{"formula": "NbO₅Ti₂", "sg": "C2/m", "xc": "DFT-r2SCAN", "formation enthalpy [eV/atom]": -3.00}
{"formula": "AlCuSiTe₄", "sg": "I4̄", "xc": "HSE06+D3", "calculated minimum direct band gap [eV]": 2.12, "calculated band gap with SOC [eV]": 1.11, "density [g/cc]": 5.49, "signed distance to the hull of all other phases (positive above) [meV/atom]": 3, "measured": "AlCuSiTe4 (tetragonal): density = 4.86 g/cm³ (calculated from X-ray cell)"}
{"formula": "double perovskite MoO₆Sr₂Zn (100)", "sg": "I4/m", "xc": "r2SCAN+rVV10", "remark": "about 0.6 eV less on a face of like energy", "semilocal EA [eV]": 3.92, "ionization potential (semilocal DFT) [eV]": 6.40}
{"formula": "orthorhombic B₁₂C₂Mg", "xc": "DFT-HSE06", "calculated band gap [eV]": 2.93}
{"formula": "weberite-type NbO₇Sm₃", "sg": "Cmcm", "xc": "DFT-r2SCAN", "remark": "4f levels left out", "calculated band gap [eV]": 3.25}
{"formula": "Hg₂MgSe₃", "sg": "Imm2", "case": "Cl interstitial (Clᵢ)", "xc": "r2SCAN+rVV10", "remark": "may include the filling of a band, with the framework broken", "Eb of one added Cl atom [eV]": -0.13}
{"formula": "Pd₃Te", "sg": "I4̄", "xc": "DFT-r2SCAN", "V/N [Å^3/atom]": 17.4}
{"formula": "scheelite-type KO₄Tc (001)", "sg": "I4₁/a", "xc": "band alignment in G0W0 (on r2SCAN's bands)", "remark": "about 1.1 eV more on a face of like energy", "G0W0 driving force for photocatalytic hydrogen evolution at pH 7 [eV]": 1.01, "limiting driving force for water splitting at pH 7 on the most stable surface (G0W0) [eV]": 1.01}
{"formula": "AgAl₃As₂Te₂", "sg": "P4̄m2", "xc": "r2SCAN+rVV10", "density [g/cc]": 4.69, "signed distance to the hull of all other phases (positive above) [meV/atom]": 32, "atomization energy per atom [eV/atom]": 3.66}
{"formula": "Ti5TaN6", "sg": "C2/m", "case": "dilute S solute", "xc": "DFT-r2SCAN", "ΔH_sol(S on N site) [eV]": 0.75, "heat of solution of sulfur on the nitrogen sublattice at the solubility limit [eV]": 2.64, "change in supercell volume on replacing one nitrogen atom with sulfur [Å^3]": 11.3}
{"formula": "O₇Si₂SrTi", "sg": "Cmcm", "xc": "DFT-r2SCAN", "V/N [Å^3/atom]": 12.5}
{"formula": "KNaO₇P₂Zn", "sg": "P2₁/c", "xc": "DFT-r2SCAN", "ECS flatness": 1.15, "proportion of the equilibrium particle surface occupied by the dominant facet type [%]": 40, "⟨γ⟩_Wulff [J/m^2]": 0.547, "formation energy E_f of 5 nm NPs [eV/atom]": -2.301}
{"formula": "CaGa₂Pt₄", "sg": "I4/mmm", "xc": "DFT-r2SCAN", "net spin moment [μ_B/atom]": 0.00}
{"formula": "foordite (Nb₂O₆Sn)", "xc": "derived from a search for surface states (r2SCAN)", "surface-to-bulk band gap ratio (semilocal DFT) [%]": 100}
{"formula": "Mg2Pt5Ge", "sg": "Pbam", "case": "(031) surface", "xc": "DFT-r2SCAN", "specific surface energy [J/m^2]": 1.64}
{"formula": "Sc3NiGe2", "sg": "Pnma", "case": "(010) surface", "xc": "DFT-r2SCAN", "non-dissociative H₂O adsorption energy with the r2SCAN functional [eV]": -1.27}
{"formula": "Cd31MnSe32", "sg": "P-1", "case": "(010) surface", "xc": "DFT-r2SCAN", "specific surface energy [J/m^2]": 0.30}
{"formula": "MgHgTe2", "sg": "R3m", "xc": "DFT-r2SCAN", "optical dielectric constant calculated with r2SCAN": 8.54}
{"formula": "InRh₂Y₂", "sg": "P4/mbm", "xc": "DFT-r2SCAN", "density [g/cc]": 7.86, "signed distance to the hull of all other phases (positive above) [meV/atom]": 43, "atomization energy per atom [eV/atom]": 5.11, "Fermi-level density of states [per eV per atom]": 0.53}
{"formula": "Sr3Ni2In3", "sg": "Cmcm", "xc": "DFT-r2SCAN", "calculated band gap [eV]": 0.00}
{"formula": "AuCu3-type In₃Sc (211)", "sg": "Pm3̄m", "xc": "DFT-r2SCAN", "specific surface energy [J/m^2]": 0.75}
{"formula": "Ag₂AlBSe₄", "sg": "I4̄", "xc": "r2SCAN+rVV10", "calculated minimum direct band gap [eV]": 1.86}
{"formula": "YIr3Ga2", "sg": "P6/mmm", "case": "(11-21) surface", "xc": "DFT-r2SCAN", "workfunction [eV]": 4.63}
{"formula": "Fe₂Mn₁₃", "sg": "C2/m", "xc": "DFT-r2SCAN", "remark": "the magnetic order is undecided", "site magnetic moment (max.) [μB]": 3.67, "μ0M [T]": 0.00, "absolute spin polarisation at the Fermi level [%]": 0.00, "energy gain of the FM state over the most stable alternative spin configuration [meV per magnetic atom]": -217}
{"formula": "C6O3N6", "sg": "P63/m", "xc": "r2SCAN+rVV10", "formation enthalpy [eV/atom]": -0.19}
{"formula": "HgSe₄SnTl₂", "sg": "I4̄2m", "xc": "r2SCAN+rVV10", "G-modulus [GPa]": 15, "Young's modulus of elasticity [GPa]": 38}
{"formula": "ZnSnAsP", "sg": "Cc", "xc": "evGW0", "calculated band gap [eV]": 1.21}
{"formula": "AuIn₂Mg₄", "sg": "I4/mmm", "xc": "r2SCAN+rVV10", "density [g/cc]": 5.67, "signed distance to the hull of all other phases (positive above) [meV/atom]": 16, "atomization energy per atom [eV/atom]": 2.61, "Fermi-level density of states [per eV per atom]": 0.31}
{"formula": "BaO₆Ta₂", "sg": "Pbam", "xc": "DFT-HSE06", "optical dielectric constant": 4.23, "min ω_opt(Γ) [cm^-1]": 48, "maximum phonon frequency ω_max at Γ (with NAC) [cm^-1]": 864}
{"formula": "Al₂S₄Zn", "sg": "I4̄", "xc": "r2SCAN+rVV10", "net spin moment [μ_B/atom]": 0.00}
{"formula": "AlTiZr (112̄4)", "sg": "P6₃/mmc", "xc": "DFT-r2SCAN", "workfunction [eV]": 3.78}
{"formula": "Os₂Ti₃", "sg": "P4/mmm", "xc": "DFT-r2SCAN", "V/N [Å^3/atom]": 15.1}